Calculated properties

[r2SCAN+rVV10] CsCl-type RuSi (Pm-3m), neutral C interstitial, 32-atom cell (remark: doubtful): density of states within about 0.4 eV of the Fermi energy = 0.258 states/eV per atom